DFT results

[r2SCAN meta-GGA] (11-20)-oriented rhombohedral ordered AlP0.75As0.25 surface (space group R3m), 9.8 Å thick: CBM depth below vacuum = 4.60 eV
[vdW-DF-cx] (0001)-oriented ilmenite cadmium metastannate surface (space group R-3), 20.0 Å thick: calculated bandgap energy = 1.35 eV [observed: bulk CdSnO3 (ilmenite, R-3): band gap = 3.07 eV]
[DFT (PBEsol)] RbCd4As3 (space group R-3m), neutral Cd vacancy (3-fold site), 32-atom cell, from the pure elements: E_f = 1.84 eV
[HSE06@PBE] novgorodovaite (CaCH2O3Cl), neutral interstitial C (C_i), calculated in a cell of 32 atoms: calculated widest band gap in the vicinity of the Fermi level = 3.211 eV, calculated highest occupied to lowest unoccupied eigenvalue gap = 3.211 eV